Calculated properties

formula; space group; functional; energy of formation [eV/atom]; expt.
orthorhombic K2NaGaAs2; Ibam; r2SCAN+rVV10; -0.65; -
orthorhombic ordered W0.5Mo0.5S2; Amm2; r2SCAN+rVV10; -0.95; -
orthorhombic CaHfO3; Imma; r²SCAN; -3.63; CaHfO3 (Pnma): formation enthalpy -425.1 kcal/mol (298 K)
orthorhombic LiMgVO4; Cmcm; r²SCAN; -2.73; -
orthorhombic LiV2O5; Cmc2_1; r2SCAN+U; -2.41; -
PbF4; I4/mmm; r2SCAN+rVV10; -2.07; formation enthalpy -930.7 kJ/mol (298 K)
orthorhombic FrCu2Cl3; Cmcm; r2SCAN+rVV10; -1.19; -
rhombohedral SrMo(BO3)2; R-3; r2SCAN+U; -2.69; -
orthorhombic SrGa2Se4; Cccm; r2SCAN+rVV10; -1.23; -
hexagonal CeBr3; P6_3/m; r2SCAN+U; -2.25; formation enthalpy -891.4 kJ/mol (298 K)
monoclinic Co(VO)2(PO4)2; P2_1/c; r2SCAN+U; -2.38; -
monoclinic Ba5Si8O21; C2/c; r²SCAN; -3.19; -
rhombohedral BaRuF6; R-3m; r²SCAN; -2.91; -
tetragonal Ba2LaCu2NbO8; I4/mcm; r²SCAN; -2.60; -
rhombohedral MnNi2Al4; R-3m; r²SCAN; -0.53; -
tetragonal Ba2NdCu3O6; P4/mmm; r²SCAN; -2.09; -
orthorhombic Nb4B3C2; Cmcm; r²SCAN; -0.76; -
orthorhombic Rb2CuBr2Cl2; Cmce; r2SCAN+rVV10; -1.53; -
orthorhombic LiN; Immm; r²SCAN; -0.39; -
monoclinic I2O5; P2_1/c; r2SCAN+rVV10; -0.29; formation enthalpy -0.2342 eV/atom
tetragonal CuMg2F6; P4_2/mnm; r²SCAN; -3.14; -
monoclinic HgZn2Te3; Cc; r2SCAN+rVV10; -0.41; -
monoclinic Lu2O2(O2); C2/m; r²SCAN; -3.20; -
orthorhombic TaMnP; Pnma; r²SCAN; -0.78; -